{"compound": "BaCoS2", "space_group": "P-1", "method": "r²SCAN", "formation energy from the elements [eV per atom]": -1.42}
{"compound": "L12 Al3Lu", "space_group": "Pm-3m", "system": "(1 1 1) face, outermost layer Al3Lu, subsurface Al3Lu", "method": "r²SCAN", "displacement of surface lutetium atoms away from the middle of the slab [Å]": -0.01, "displacement of surface aluminum atoms away from the middle of the slab [Å]": 0.13}
{"compound": "InSiTe3", "space_group": "C2/m", "system": "As incorporated on the Te sublattice, crystallographic position 8j, x/a = 0.24, y/b = 0.17, z/c = 0.74", "method": "r2SCAN+rVV10 with HSE06 band edges", "E(-1/+1) - E_VBM [eV]": 0.19, "E_CBM - E(-1/+1) [eV]": 0.90}
{"compound": "MgGeP2", "space_group": "I-42d", "system": "(101) surface, ending in half a plane of P over Mg", "method": "r²SCAN", "displacement of surface phosphorus atoms away from the middle of the slab [Å]": -0.39}